Calculated properties

Compound & Symmetry & System & Theory & Remark & Result \\
\hline
CeAuZn & Pnma, No. 62 & - & r2SCAN & the magnetic order is undecided & net magnetic moment μ 0.00 μB per atom \\
Nb$_4$CrSi$_3$ & I4/mcm, No. 140 & (101)-oriented surface & r2SCAN & - & vacuum work function 4.05 eV \\
Cu$_5$Cr$_2$O$_{10}$ & P$\bar{1}$, No. 2 & - & r2SCAN+U+rVV10 & - & theoretical band-gap energy 0.57 eV \\
TaFe & R$\bar{3}$m, No. 166 & (0001)-oriented surface & r2SCAN & - & surface energy σ 2.82 J m-2 \\
Hf$_2$BN & Cmcm, No. 63 & dilute limit of H doping & r2SCAN & - & solution energy of H on the N site -0.59 eV; enthalpy of solution of H substituting for N at the solubility limit 0.32 eV; misfit volume of substitutional hydrogen on the nitrogen sublattice 0.3 Å^3 \\
Cr$_5$SiB$_2$ & I4/mcm, No. 140 & no spin & r2SCAN & - & atomic volume 9.9 Å³ per atom \\
CaBi$_4$O$_9$ & P2/c, No. 13 & - & r2SCAN & - & mass per unit volume 8.23 g cm⁻³; energy relative to competing phases 26 meV per atom; cohesive energy E$_c$ 4.04 eV per atom \\
TiV$_4$W & C2/m, No. 12 & - & r2SCAN & - & compression modulus 155 GPa \\
Li2CdSnSe4 & Pna21 & (100) surface & r2SCAN & on (100), next to Cd and Se & r2SCAN E$_{act}$ for H$_2$_ads dissociation 1.34 eV; E$_a$(H$_2$(g) dissociative adsorption, r2SCAN) 1.239 eV; r2SCAN energy of H$_2$ fragments coadsorbed on neighboring sites 0.95 eV; E$_{TS}$ for H$_2$ dissociation in r2SCAN 1.24 eV \\
CaPb$_3$Te$_4$ & Pm$\bar{3}$m, No. 221 & temperature: 300, doping: 20 & a constant relaxation time in r2SCAN with spin-orbit coupling & - & thermopower at 300 K for electron doping of 10²⁰ cm⁻³ within the constant scattering time approximation -34 uV/K; CRTA Seebeck coefficient α at a p-type carrier density of 10²⁰ cm⁻³ and 300 K 124 uV/K \\
Pt$_3$Bi$_4$Te$_2$ & C2/m, No. 12 & - & r2SCAN+D4 & - & theoretical band-gap energy 0.00 eV \\
TaPd$_6$Ag & P4/mmm, No. 123 & (113)-oriented surface & r2SCAN & - & surface energy σ 1.72 J m-2 \\